Computed values

A Si_Zr center in monoclinic ZrO2 [P21/c, monoclinic] (charge +1, spin 1/2, about C1 symmetry, nucleus: Zr with 7 O at 2.03 to 2.29 Å, 2.12 Å from the atom with the most spin) was studied in PBEsol on HSE06 geometries, where its C_Q(⁹¹Zr) equals -20.4 MHz and its spin-up minus spin-down electron count in the atom's Voronoi cell equals -0.007 electrons.